formula	space group	system	method	remark	dipolar hyperfine coupling constant T of ¹⁸⁹Os (A_∥ = A_iso + 2T) [MHz]
monoclinic HfO2	P21/c	Os on Hf's site, charge -3, spin 1/2, about C1 symmetry, nucleus: Os with 4 O at 1.97 to 2.09 Å and 1 Hf at 2.62 Å, part of the defect and with the most spin	PBEsol on HSE06 geometries	transition-metal guests' couplings missed their lab check; this charge is never the stable one; the orbital term is left out, and may be large; the isotropic part lacks core polarization	-78.9
α-Al2O3	-	osmium-for-aluminum substitution (Os_Al), charge +3, spin 1, about C1 symmetry, nucleus: Os with 6 O at 1.83 to 1.96 Å, part of the defect and with the most spin	HSE06	transition-metal guests' couplings missed their lab check; the orbital term is left out, and may be large; the isotropic part lacks core polarization; in a test radical the isotropic part was over 25% off the all-electron value	36.5